First-principles data

AlInTlAgF6 (space group F-43m); rMS-RPBEl (remark: doubtful: the cell and its end members may not have kept one structure); AgTl2AlF6–AgIn2AlF6 mixing energy (Fm-3m endmembers as reference): -0.010 meV atom⁻¹